At the DFT-HSE06 level, a 2D form of VPO3 (remark: doubtful: a missing or small moment may come from starting with too little spin, or none) shows a computed smallest direct gap of 0.729 eV.
At the GLLB-SC level, ordered Hf0.5Zr0.5Cl4 (space group P-1) (periodic 2/2 multilayer) (remark: doubtful) shows a hole mass (harmonic mean over directions) of 1.940 m_e.